Task: estimate the MGGAC result for Cd2Al2Se3Te2 in P-3m1.
Answer: calculated energy band gap 2.0 eV

Task: estimate the mBEEF result for Sn2SiGe2 in #8.
Answer: calculated energy band gap 0.0 eV

Q: What does GGA-PBEsol give for Sn5Se4Te in #71?
A: The heat of formation is -0.4 eV atom⁻¹.

Q: What does PET-MAD-S 1.6 (machine-learned potential) give for MgLi2SiS2Se2 in C2?
A: The lowest Γ-point phonon frequency excluding acoustic modes (imaginary reported as negative) is 90.91 cm⁻¹.

Q: What does vdW-DF-cx give for Ca5MgTe5S in #8 ((100)-plane biaxial strain: -0.75%)?
A: The calculated energy band gap is 1.8 eV.

Q: What does r²SCAN give for AuCu2GaS4 in I-42m (+2% biaxial strain in the (001) plane, other dimensions held)?
A: The average distance from each atom to its closest neighbor is 2.328 Å, the shortest center-to-vertex distance in the Ga coordination polyhedron is 2.309 Å and the maximum first-shell Ga–neighbour separation r_max is 2.309 Å.

Q: What does GGA-PBEsol give for CaSn2Se3 in Immm?
A: The directionally averaged hole effective mass (harmonic mean) is 0.122 m₀.

Q: What does GGA-PBEsol give for Nb2Mn3Al in #123?
A: The heat of formation is -0.2 eV atom⁻¹.

Task: estimate the DD-RSH-CAM result for BeCd2SSe2 in #8.
Answer: calculated minimum direct energy gap 2.735 eV

Q: What does rMGGAC give for Na2CdSnCl6 in #146?
A: The me* is 0.78 m₀.

Q: What does GGA-PBEsol give for PbMg2SeTe2 in #156 (at p = 2 GPa)?
A: The volume is 33 Å^3/atom.

Task: estimate the GGA-PBEsol result for TiCoGe in #194.
Answer: volume 13 Å^3/atom

Task: estimate the PET-MAD-S 1.6 (machine-learned potential) result for Pd5Cu4 in #139.
Answer: volume 14 Å^3/atom

Q: What does MACE-MPA-0 (machine-learned potential) give for LaGdGeN2O2 in #156?
A: The Hill-averaged shear modulus GH is 15.93 GPa, the Young's modulus E in the Hill approximation is 45.56 GPa, the elastic stiffness c11 is 162.3 GPa, the elastic stiffness c12 is 79.89 GPa, the elastic stiffness c13 is 67.60 GPa and the elastic stiffness c33 is 226.2 GPa.

Task: estimate the MEAM (force field) result for Pt5Ni2 in I4/mmm (+1% uniaxial strain along [110]).
Answer: strain energy 0.712 meV per atom and uniaxial tensile stress (negative in compression) 1.655 GPa

Q: What does GGA-PBEsol give for LaNiAs2 in #129?
A: The lowest Γ-point phonon frequency excluding acoustic modes (imaginary reported as negative) is 19.44 cm⁻¹.

Task: estimate the r²SCAN result for PdSnF6 in #166 (remark: without LO-TO splitting).
Answer: maximum zone-center phonon frequency (no LO-TO splitting) 568 cm⁻¹

Q: What does r²SCAN give for Ta6W in R-3?
A: The volume is 18 Å^3/atom.

Task: estimate the GGA-PBEsol result for FeGe2 in #136.
Answer: volume 16 Å^3/atom

Q: What does r²SCAN give for CsRbNaAs in P63mc (remark: doubtful: two programs disagree under PBEsol)?
A: The directionally averaged hole effective mass (harmonic mean) is 1.137 m₀.

Q: What does r²SCAN give for rutile VO2 in P42/mnm (+2.25% shear strain between [110] and [001])?
A: The average distance from each atom to its closest neighbor is 1.907 Å, the shortest center-to-vertex distance in the O coordination polyhedron is 1.900 Å and the maximum first-shell O–neighbour separation r_max is 1.930 Å.

Q: What does GFN1-xTB (tight binding) give for ZrTi2SnS8 in #3 (remark: doubtful: it relaxed to a cell whose proportions differ from the given one's by over 8%)?
A: The electronic density of states near the Fermi level (within about 0.4 eV) is 0.636 states/eV per atom.

Q: What does SOGGA give for Li2Sn3GeTe6 in #12?
A: The electronic density of states near the Fermi level (within about 0.4 eV) is 0.363 states/eV per atom.

Task: estimate the r²SCAN result for Ba7Al3O2 in Cmmm.
Answer: volume 33 Å^3/atom